Computed values

low-density amorphous structure of InGaZnO₄ at 4.75 grams per cubic centimetre, O atom (bonded to 2 In and 1 Ga; 3.47 Å from the defect) at an O vacancy (charge +2; the missing O was bonded to 2 In and 1 Ga; nearest metals Ga at 1.7 Å, In at 2.5 Å, In at 2.7 Å, Zn at 3.1 Å and In at 3.4 Å) | r2SCAN (remark: not checked against measurements; a learned potential made the glass; without the cell's charged background, about 0.2 eV higher per unit of positive charge; with the core hole its sign may differ) | initial-state contribution to the O 1s binding energy shift from the average over O atoms in the defect-free film 0.04 eV | initial-state O 1s core-level binding energy shift relative to the same atom in the defect-free structure 0.21 eV